formula & symmetry & method & remark & energy of mixing from WN and VN in the P-6m2 structure [meV/atom] \\
\hline
V5WN6 & P-62m & SCAN+rVV10 & doubtful: it includes the strain energy of another functional's geometry & -68.59 \\